low-density a-InGaZnO$_4$ (ρ = 5.24 g/cm³), O atom (bonded to 2 Ga and 1 Zn at 1.85 to 1.92 Å), quenched structure 7, no defects
functional: HSE06 on r²SCAN geometries
remark: such values missed their lab check; a learned potential made the glass
¹⁷O quadrupole coupling constant (C_Q): 4.91 MHz